Simulation summary

crystal & symmetry & system & theory & remark & result & experiment \\
\hline
Co$_2$AgCu & R-3m, rhombohedral & spins parallel & WC & - & DOS within ~0.4 eV of E$_F$ 1.049 states/eV per atom; degree of spin polarisation around E$_F$ -71.07 %; maximum spin magnetic moment on a single atom 1.736 μ_B & - \\
Rb$_2$TlTb$_3$S$_6$ & C2/m, monoclinic & - & PBEsol & - & maximum spin magnetic moment on a single atom 5.861 μ_B & - \\
Nb$_2$Co$_3$Al & P4/mmm, tetragonal & +4.5% biaxial strain in the (110) plane & MACE-MPA-0 (machine-learned potential) & - & average volume per atom 14.0 Å³/atom & - \\
NpP & P-6m2, hexagonal & - & r²SCAN & - & DOS within ~0.2 eV of E$_F$ 1.617 states/eV per atom; Fermi velocity averaged over the Fermi surface 1.488 10⁵ m/s; degree of spin polarisation around E$_F$ 94.84 %; maximum spin magnetic moment on a single atom 3.523 μ_B; E − E$_{rocksalt}$ 359.3 meV atom⁻¹ & NpP (NaCl type, Fm-3m): ordered moment 2.3 μB (for Np, larger of two moments in 3+3- structure) \\
LaSb & F-43m, cubic & - & r²SCAN & - & density 4.496 g/cc; mean nearest-neighbour distance 3.150 Å; unit-cell parameter a 7.275 Å; minimum nearest-neighbour distance for La 3.150 Å & - \\
Be2ZnCd5S8 & C2 & on the lattice of Be2Mg5ZnS8 & HSE06 & - & mean nearest-neighbour distance 2.212 Å; average Cd-site bond length (4 nearest neighbors) 2.485 Å & - \\
V$_7$Pd & I4/mmm, tetragonal & - & PBEsol & - & DOS within ~0.2 eV of E$_F$ 0.871 states/eV per atom & - \\
DyHO$_2$ & P2$_1$/m, monoclinic & - & r²SCAN & - & maximum spin magnetic moment on a single atom 4.850 μ_B & ordered moment 9.4 μB (monoclinic, for Dy, 4.2 K) \\
Mn2PtIn & F-43m & on the lattice of Mn2CoIn & PBEsol & - & mean nearest-neighbour distance 2.580 Å; average Pt-site bond length (8 nearest neighbors) 2.580 Å & - \\
Cs$_2$MnF$_6$ & P-3m1, trigonal & -2% biaxial strain in the (0001) plane & HSE06 & - & magnetic moment per atom 0.33 μ_B/atom & - \\
C$_6$H$_6$AlIO$_2$ & P-1, triclinic & at 0.5 GPa & AK13 & doubtful & directionally averaged hole effective mass (harmonic mean) 4.479 mₑ & - \\
W$_2$MoTiTe$_8$ & P3m1, trigonal & - & r²SCAN+rVV10 & - & density 8.051 g/cc; mean nearest-neighbour distance 2.739 Å; unit-cell parameter a 3.592 Å; unit cell dimension c 28.29 Å; average Ti-site bond length (6 nearest neighbors) 2.753 Å & - \\